Calculated properties

crystal & symmetry & theory & result \\
\hline
rhombohedral InGeTe2 & #166 & vdW-DF & lowest zone-center optical phonon frequency (negative if imaginary) -33.04 cm⁻¹ \\
tetragonal AgCd2TlSe4 & #121 & DFT-r2SCAN & computed band gap E_g 0.2 eV \\